First-principles data

Formula	System	Method	Remark	Reaction energy (negative = exothermic) [eV]
ordinary bond between two Si atoms close to where nitrided SiO2 meets the (001) face of silicon	1.2 Å into the Si from interface 1, total charge 0, reaction: Si-Si + HCl → Si-Cl + H-Si	HISS	one path at one site in one model; not checked against measurements	-0.03
near-interface As dangling bond backed by Al, Ga and In (one each) in an Al2O3 on As-terminated In0.5Ga0.5As(001) stack	1.1 Å into the In0.5Ga0.5As from interface 1, the upper As-terminated (001) face of In0.5Ga0.5As against Al2O3, total charge 0, reaction: among the atoms of As• + HF, a step that breaks F-H and forms As-H	r2SCAN	one path at one site in one model; not checked against measurements	-0.73
normal Si-Si bond near the interface between Si(001) and Si4O5N2	0.1 Å into the amorphous Si4O5N2 from interface 2, total charge 0, reaction: among the atoms of Si-Si + H2O, a step that breaks Si-Si and O-H and forms Si-H, Si-O and Si-H	HISS	one path at one site in one model; not checked against measurements	1.64
twofold-coordinated N with a dangling bond (bonded to two Si) near Si3N4/GaN interfaces on polar GaN faces	5.5 Å into the amorphous Si3N4 from interface 1, the Ga face, (0001), of GaN against Si3N4, total charge 0, reaction: N• + H2 → N-H + H	HISS	one path at one site in one model; an end point may not be fully relaxed; the path dips below its end; not checked against measurements	-1.06
V_O near the a-HfO2/a-InGaZn4O7 interface	0.9 Å into the amorphous InGaZn4O7 from interface 2, total charge 0, reaction: the O vacancy + H2 → 2 H on its cations	HSE06	one path at one site in one model; an end point may not be fully relaxed; not checked against measurements	-0.41
Si dangling bond with two C back-bonds and one N back-bond near the nitridated SiO2/4H-SiC(11-20) interface	0.6 Å into the 4H-SiC from interface 1, total charge 0, reaction: Si• + H2O → Si-OH + H	r2SCAN+rVV10	one path at one site in one model; an end point may not be fully relaxed; the path dips below its end; not checked against measurements	-0.02
Si dangling bond (backed by two O and one Ge) near the interface of SiO2 on Ge(001)	1.1 Å into the amorphous SiO2 from interface 2, total charge +1, reaction: Si-H + H in a bond of the channel → bare Si + H2	HSE06	one path at one site in one model; the bonds that change differ from those named; this method missed its lab check	-0.42
non-defect O atom near the interface of a-InGaZnO4 with an a-SiO2 overlayer	1.5 Å into the amorphous SiO2 from interface 2, total charge +1, reaction: among the atoms of O-H, a step that breaks Ga-O, Zn-O, Zn-O and O-H and forms Ga-O and O-H	HISS	one path at one site in one model; an end point may not be fully relaxed; the path dips below its start; not checked against measurements	0.12